According to r2SCAN with spin–orbit coupling, ordered Sn$_{0.25}$Ge$_{0.75}$Te (R3m) (remark: The undoped crystal's own electrons and holes change the coefficient by 10 μV/K or more up to 10¹⁸ per cm³ at 300 K, up to 10¹⁹ at 600 K and up to 10¹⁹ at 900 K, and the second set's often at heavier doping and lower temperature too. Those values hang on the gap, and on giving electrons and holes the same relaxation time. r2SCAN usually makes a gap too narrow. HSE06 gives these bands a gap of 0.17 eV) has an intrinsic S$_{aa}$(300 K) of 109 uV/K, an intrinsic S$_{aa}$(600 K) of 80 uV/K, an intrinsic S$_{aa}$(900 K) of 92 uV/K, a Seebeck tensor component S$_{cc}$ at 300 K without doping of -7 uV/K, a Seebeck tensor component S$_{cc}$ at 600 K without doping of -49 uV/K and a Seebeck tensor component S$_{cc}$ at 900 K without doping of -52 uV/K. According to HSE06 with spin–orbit coupling, SiAsSe3 (R-3) has an intrinsic S$_{aa}$(900 K) of -293 uV/K and a Seebeck tensor component S$_{cc}$ at 900 K without doping of 436 uV/K. At the r2SCAN with spin–orbit coupling level, wurtzite-stannite Ag$_{2}$HgSnSe$_{4}$ (remark: The undoped crystal's own electrons and holes change the coefficient by 10 μV/K or more up to 10¹⁹ per cm³ at 300 K, up to 10²⁰ at 600 K and up to 10²⁰ at 900 K, and the second set's often at heavier doping and lower temperature too. Those values, of which some even have their sign reversed, hang on the gap, and on giving electrons and holes the same relaxation time. r2SCAN usually makes a gap too narrow. HSE06 gives these bands a gap of 0.41 eV) shows an intrinsic S$_{aa}$(300 K) of -11 uV/K, an intrinsic S$_{aa}$(600 K) of -13 uV/K, an intrinsic S$_{aa}$(900 K) of -15 uV/K, a Seebeck coefficient along b at zero doping and T = 300 K of -90 uV/K, a Seebeck coefficient along b at zero doping and T = 600 K of -97 uV/K and a Seebeck coefficient along b at zero doping and T = 900 K of -102 uV/K. According to r2SCAN with spin–orbit coupling, Ga2 Se2 Te1 (Cc) has an intrinsic thermopower along the most conductive direction at 900 K of -237 uV/K, an intrinsic thermopower along the second most conductive direction at 900 K of -337 uV/K and a thermopower S at 900 K (undoped, direction of third-highest electrical conductivity) of -827 uV/K. At the r2SCAN with spin–orbit coupling level, ordered CdTe$_{0.75}$S$_{0.25}$ (Pmm2) (remark: The undoped crystal's own electrons and holes change the coefficient by 10 μV/K or more up to 10¹⁸ per cm³ at 900 K, and the second set's often at heavier doping and lower temperature too. Those values hang on the gap, and on giving electrons and holes the same relaxation time. r2SCAN usually makes a gap too narrow. HSE06 gives these bands a gap of 1.15 eV) shows an intrinsic thermopower at 600 K of -450 uV/K and an intrinsic thermopower at 900 K of -312 uV/K. At the r2SCAN with spin–orbit coupling level, silver tetrafluoroaurate (I4/mcm) (remark: The undoped crystal's own electrons and holes change the coefficient by 10 μV/K or more up to 10¹⁹ per cm³ at 900 K, and the second set's often at heavier doping and lower temperature too. Those values hang on the gap, and on giving electrons and holes the same relaxation time. r2SCAN usually makes a gap too narrow. HSE06 gives these bands a gap of 2.66 eV; The holes are so heavy that they may hop rather than move in bands, which the calculation assumes) shows an intrinsic S$_{aa}$(600 K) of -272 uV/K, an intrinsic S$_{aa}$(900 K) of -195 uV/K, a Seebeck tensor component S$_{cc}$ at 600 K without doping of -946 uV/K and a Seebeck tensor component S$_{cc}$ at 900 K without doping of -676 uV/K. At the r2SCAN with spin–orbit coupling level, B1 Cu2 In1 S4 (I$\bar{4}$) shows an intrinsic thermopower at 900 K of -612 uV/K. According to r2SCAN with spin–orbit coupling, HoBi2O4Br (P4/mmm) has an intrinsic thermopower at 900 K of -534 uV/K. At the HSE06 with spin–orbit coupling level, Ag6 Cr1 O8 Si1 (I4$_{1}$/amd) shows an intrinsic S$_{aa}$(600 K) of -297 uV/K, an intrinsic S$_{aa}$(900 K) of -253 uV/K, a Seebeck tensor component S$_{cc}$ at 600 K without doping of -271 uV/K and a Seebeck tensor component S$_{cc}$ at 900 K without doping of -217 uV/K. According to r2SCAN with spin–orbit coupling, chalcopyrite Ga$_{0.5}$Al$_{0.5}$P has an intrinsic thermopower at 900 K of -155 uV/K. At the r2SCAN with spin–orbit coupling level, Cd2 Cu1 Ga1 S4 (Cm) (remark: The undoped crystal's own electrons and holes change the coefficient by 10 μV/K or more up to 10¹⁸ per cm³ at 300 K, up to 10¹⁹ at 600 K and up to 10²⁰ at 900 K, and the second set's often at heavier doping and lower temperature too. Those values, of which some even have their sign reversed, hang on the gap, and on giving electrons and holes the same relaxation time. r2SCAN usually makes a gap too narrow. HSE06 gives these bands a gap of 1.13 eV) shows a thermopower S at 300 K (undoped, direction of third-highest electrical conductivity) of -475 uV/K, a thermopower S at 600 K (undoped, direction of third-highest electrical conductivity) of -254 uV/K and a thermopower S at 900 K (undoped, direction of third-highest electrical conductivity) of -180 uV/K. According to HSE06 with spin–orbit coupling, Cl1 Hg2 P3 (C2/c) has an intrinsic thermopower at 900 K of -295 uV/K.